Simulation summary

Mn$_2$PtSn (F$\bar{4}$3m, No. 216)
functional: DFT-PBEsol
remark: not the ground state
bulk modulus B: 67 GPa

YZnSbO (P4/nmm, No. 129)
functional: DFT-PBEsol
bulk modulus B: 75 GPa

Ca$_2$Zn$_3$STe$_4$ (R3m, No. 160)
functional: MACE-MPA-0 (machine-learned potential)
bulk modulus B: 38 GPa

Ti$_3$CuAl$_2$ (P2/m, No. 10)
functional: PET-OMat-S (machine-learned potential)
bulk modulus B: 113 GPa

NiAg$_3$ (Pmmm, No. 47)
functional: DFT-PBEsol
bulk modulus B: 137 GPa

NbZn$_2$ (P6/mmm, No. 191)
functional: DFT-HSE06
bulk modulus B: 141 GPa

InAsO$_4$ (I4$_1$/a, No. 88)
functional: DFT (LDA)
bulk modulus B: 177 GPa

YScRhNi (F$\bar{4}$3m, No. 216)
functional: DFT-PBEsol
bulk modulus B: 118 GPa